DFT results

* normal spinel magnesium aluminium oxide, Pt_Mg defect: DFT (r2SCAN) platinum Bader net charge at a total defect charge of +3 1.72 e, platinum Bader net charge at a total defect charge of +2 1.45 e, platinum Bader net charge at a total defect charge of +1 1.24 e, platinum Bader net charge at a total defect charge of 0 0.89 e, platinum Bader net charge at a total defect charge of -1 0.36 e, platinum Bader net charge at a total defect charge of -2 -0.32 e
* wurtzite CdSe in P63mc, Pt on Cd's site: r2SCAN+rVV10 (remark: this charge state isn't settled) platinum Bader net charge at a total defect charge of +1 0.19 e